Simulation summary

| Crystal | Space group | Case | Theory | Remark | ²⁹Si a_iso [MHz] | Anisotropic ²⁹Si hyperfine constant b (A∥ = a + 2b) [MHz] |
|---|---|---|---|---|---|---|
| diamond cubic Si | Fd-3m | Zn on Si's site next to interstitial C, charge -1, spin 1/2, about C2v symmetry, nucleus: Si with 4 Si at 2.37 to 2.46 Å, 3.84 Å from the atom with the most spin, mean of 2 alike | PBEsol on HSE06 geometries | a lower, rearranged state exists; the isotropic part lacks core polarization | 4.98 | 0.02 |
| 4H-silicon carbide | - | N_i, 4H polytype, charge +2, spin 1/2, about Cs symmetry, nucleus: Si with 4 C at 1.84 to 1.90 Å, 2.65 Å from the atom with the most spin | DD-PBE0 on HSE06 geometries | the isotropic part lacks core polarization | -42.0 | -13.9 |